Simulation summary

- CuSnSiP$_{3}$ in Cm: GGA-PBEsol energy of formation -0.10 eV/atom
- MgZnO2 in Pm: r²SCAN energy relative to the Pna21 structure 0.77 meV/atom
- C$_{3}$H$_{5}$AuClN in P2$_{1}$/m: MACE-MPA-0+D3(BJ) (machine-learned potential) shear modulus (Hill average) 3.25 GPa, Young's modulus (Hill average) 8.75 GPa, Poisson's ratio (Hill average) 0.348
- ordered Ta$_{0.25}$Nb$_{0.75}$B in Pm-3m, -0.8% axial strain in the [110] direction: r²SCAN+D3(BJ) computed band gap 0.00 eV
- ZrVNi$_{2}$Ge$_{4}$ in P4mm: GGA-PBEsol volume 14.6 Å³/atom
- L12 TiAl3 in Pm-3m, +0.75% biaxial strain in the (001) plane: HSE06 density of states within about 0.2 eV of the Fermi level 0.456 states/eV per atom, mean Fermi velocity 6.427 10⁵ m/s
- Ba$_{2}$Pd$_{2}$TeSeO$_{12}$ in C2: r²SCAN+rVV10 volume 14.6 Å³/atom
- α-MoO$_{3}$, under biaxial strain of +0.8% in the (010) plane: r²SCAN+rVV10 longest distance from O to its first shell of neighbours 1.941 Å, strain normal to the (010) plane -0.263 %
- Ti7Mn2 in C2/m, +0.8% biaxial strain in the (001) plane: OFR2 volume 15.3 Å³/atom
- LiMnI$_{4}$ in P2/m: r²SCAN (remark: doubtful: it includes the strain energy of another functional's geometry) energy of formation -0.99 eV/atom
- BiO2 in C2/c, +3% biaxial strain in the (100) plane, other dimensions held: GGA-PBEsol hole mass (harmonic mean over directions) 1.854 m_e, mean in-plane stress, positive in tension 5.878 GPa
- Mg$_{2}$AgF$_{5}$ in Cmcm, under biaxial strain of -1% in the (001) plane: HSE06 volume 12.5 Å³/atom